{"compound": "AgCu2I4", "space_group": "P-42m, tetragonal", "system": "ε_biax = -2.4% in the (001) plane", "method": "DFT-PBEsol", "lowest zone-center optical phonon frequency (negative if imaginary) [cm⁻¹]": 42.29}
{"compound": "BaCdIn3", "space_group": "I-4m2, tetragonal", "system": "-1% uniaxial deformation along [100]", "method": "PET-MAD-S 1.6 (machine-learned potential)", "E(ε) − E(0) [meV/atom]": 0.550, "σ (uniaxial, tension positive) [GPa]": -0.570}
{"compound": "Hg5SeTe4", "space_group": "Imm2", "method": "Stillinger-Weber (force field)", "compression modulus [GPa]": 44}
{"compound": "Zr6ScGa2O3", "space_group": "C2/m, monoclinic", "method": "DFT (LDA)", "remark": "doubtful: it includes the strain energy of another functional's geometry", "formation enthalpy [eV atom⁻¹]": -1.58}
{"compound": "CaCdZn3Se5", "space_group": "Imm2, orthorhombic", "method": "DFT-r2SCAN", "formation enthalpy [eV atom⁻¹]": -1.02}
{"compound": "Cd2Mn5Te7", "space_group": "R3m, rhombohedral", "system": "lattice parameters set to Cd2Zn5Te7 values", "method": "DFT-PBEsol", "DOS within ~0.4 eV of E_F [states/eV per atom]": 0.526, "spin polarization near E_F [%]": -58.16, "maximum spin magnetic moment on a single atom [Bohr magnetons]": 4.300}
{"compound": "ordered Sn0.5Ge0.5", "space_group": "P3m1, trigonal", "method": "AM05", "lowest zone-center optical phonon frequency (negative if imaginary) [cm⁻¹]": 34.96}
{"compound": "FeMn3B2", "space_group": "Fmm2, orthorhombic", "method": "PET-OMat-S (machine-learned potential)", "remark": "without LO-TO splitting", "highest-frequency Γ mode without LO–TO splitting [cm⁻¹]": 594}